formula  symmetry  case  theory  remark  result
the reaction Rh(acac)3* + O* → Rh(acac)2* + CH3C(O)2CHC(CH3)O* on Rh(100)  -  acac: acetylacetonate  RPBE//rev-vdW-DF2  the path may rise further; only an estimate, as no saddle converged  activation barrier from the separately adsorbed reactants 1.08 eV
bixbyite In₂O₃  No. 206  Rh dopant on an In site, charge +1, spin 1/2, on the In site with 6 O at a mean 2.18 Å, about Ci symmetry, nucleus: In with 6 O at 2.13 to 2.27 Å, 3.34 Å from the atom with the most spin, mean of 2 alike  r2SCAN on HSE06 geometries  -  quadrupole coupling eQVzz/h of ¹¹⁵In 150 MHz; net spin on the atom (in its Voronoi cell) -0.001 electrons
clean (100) surface of TiN  -  surface N atom (bonded to 5 Ti, and to Zr of the adsorbate; 0.1 Å above the adsorbate-free surface's top heavy atom) beside the adsorbed product of the step Zr(NMe2)4 → Zr(NMe2)3* + NMe2*, adsorbed at an areal density of 0.86/nm²  RPBE ΔSCF on r2SCAN+rVV10 geometries  its lab check passed, but had no case like this; the program warned about the relaxation's electronic state; the product may have lower forms  core-level N 1s binding energy (from the Fermi level, calibrated to one measured line) 397.45 eV; core-level N 1s binding-energy shift (relative to the substrate's own line) 0.23 eV
Al diffusion along the Σ13 (31-40)[0001] symmetric tilt grain boundary in hcp Ru  -  -  DFT-r2SCAN  this method missed its lab check  energy of the substitutional Al above the most stable state of Al there 0.00 eV; energy of the pair of substitutional Al and a vacancy on Ru sites above the most stable state of Al there 1.20 eV; energy of the Al interstitial or interstitialcy above the most stable state of Al there 1.84 eV